Calculated properties

| Compound | Space group | observed | Method | Formation energy from the elements [eV/atom] |
|---|---|---|---|---|
| AgSbTe2 | Amm2 | AgSbTe2 (Fm-3m): formation enthalpy -44.5 kJ/mol (298 K, EMF) | DFT (LDA) | 0.02 |